Simulation summary

| formula | space group | case | theory | result | experiment |
|---|---|---|---|---|---|
| iron(III) tantalate (FeTaO$_4$) | P2$_1$/c, monoclinic | - | r²SCAN+U | maximum atomic magnetic moment μ$_{max}$ 4.02 μB; magnetisation μ$_{0M}$ 0.00 T; ferromagnetic stabilization energy relative to the lowest competing magnetic order -92 meV per magnetic atom | FeTaO4 (P42/mnm): ordered moment 2.96 μB (for Fe, 77 K) |
| La$_2$Si$_2$As$_2$P$_3$H | P2$_1$, monoclinic | temperature: 300 | r²SCAN | lattice thermal conductivity κ$_L$ in the c direction at 300 K from the phonon BTE with the r2SCAN functional 2.33 W m⁻¹ K⁻¹ | - |